First-principles data

Crystal; Method; Remark; ΔE relative to the ZB phase [meV/atom]
wurtzite aluminum antimonide; r2SCAN+D3(BJ); doubtful: it includes the strain energy of another functional's geometry; 7.76